nickel(II) metaborate in C2/c, No. 15 by PBE => formation energy -1.85 eV per atom
CsPd2P2 in I4/mmm by r2SCAN+rVV10 => formation energy -0.52 eV per atom